formula; symmetry; theory; result; experiment
Cu2Mg; P63/mmc, No. 194; r2SCAN; "calculated density 5.97 g/cm^3; energy above the convex hull of competing phases -54 meV/atom; cohesive energy (E_coh) 3.29 eV per atom; density of states at the Fermi level 0.34 per eV per atom"; Cu2Mg (Fd-3m): density = 5.7924 g/cm³ (single crystal, 200 K)
TcScGe; P-62m, No. 189; r2SCAN; "calculated density 7.24 g/cm^3; energy above the convex hull of competing phases -16 meV/atom; cohesive energy (E_coh) 5.38 eV per atom; density of states at the Fermi level 0.65 per eV per atom"; -
MoK2F6; P-3m1, No. 164; r²SCAN+U; "calculated density 3.53 g/cm^3; energy above the convex hull of competing phases -32 meV/atom"; -
Au4Rb3; Cmcm, No. 63; PBEsol; "calculated density 8.18 g/cm^3; energy above the convex hull of competing phases 18 meV/atom; density of states at the Fermi level 0.25 per eV per atom"; -
Fe13Ge3; Pm-3m, No. 221; OFR2; "calculated density 8.61 g/cm^3; density of states at the Fermi level 0.87 per eV per atom"; -
half-Heusler NiTiSb; -; r2SCAN; "calculated density 7.32 g/cm^3; energy above the convex hull of competing phases 52 meV/atom; cohesive energy (E_coh) 4.52 eV per atom; density of states at the Fermi level 0.73 per eV per atom"; -
LaBN2; P-1, No. 2; r2SCAN; "calculated density 5.78 g/cm^3; energy above the convex hull of competing phases -12 meV/atom; cohesive energy (E_coh) 6.49 eV per atom"; -
Nb3Sc2Si3; Amm2, No. 38; r2SCAN; "calculated density 5.43 g/cm^3; energy above the convex hull of competing phases 25 meV/atom; cohesive energy (E_coh) 5.91 eV per atom; density of states at the Fermi level 0.39 per eV per atom"; -
Al2Zn3Te6; C2, No. 5; r2SCAN; "calculated density 5.09 g/cm^3; energy above the convex hull of competing phases 16 meV/atom; cohesive energy (E_coh) 2.85 eV per atom"; -
Pd4Y2P3; I-4m2, No. 119; r2SCAN; "calculated density 7.30 g/cm^3; energy above the convex hull of competing phases 12 meV/atom; cohesive energy (E_coh) 4.98 eV per atom; density of states at the Fermi level 0.20 per eV per atom"; -
BiLa2Te; I41/amd, No. 141; r²SCAN+rVV10; "calculated density 7.28 g/cm^3; energy above the convex hull of competing phases -5 meV/atom; cohesive energy (E_coh) 4.98 eV per atom; density of states at the Fermi level 0.47 per eV per atom"; -
HgSbP; P3m1; optB86b-vdW; "calculated density 7.93 g/cm^3; energy above the convex hull of competing phases 109 meV/atom; density of states at the Fermi level 0.27 per eV per atom"; -
Ni2Se3; P-31c, No. 163; r2SCAN; "calculated density 6.69 g/cm^3; energy above the convex hull of competing phases 34 meV/atom; cohesive energy (E_coh) 3.70 eV per atom; density of states at the Fermi level 0.43 per eV per atom"; -
ordered Cd0.5Zn0.5Te0.75S0.25; C2, No. 5; r²SCAN+rVV10; "calculated density 5.59 g/cm^3; energy above the convex hull of competing phases 47 meV/atom; cohesive energy (E_coh) 2.66 eV per atom"; -
barium magnesium tantalate; P-3m1, No. 164; r2SCAN; "calculated density 7.62 g/cm^3; energy above the convex hull of competing phases -69 meV/atom; cohesive energy (E_coh) 6.58 eV per atom"; density = 7.637 g/cm³ (hexagonal perovskite, ceramic, X-ray density)
Zn3Te2Se; Imm2; r²SCAN+rVV10; "calculated density 5.62 g/cm^3; energy above the convex hull of competing phases 14 meV/atom; cohesive energy (E_coh) 2.74 eV per atom"; -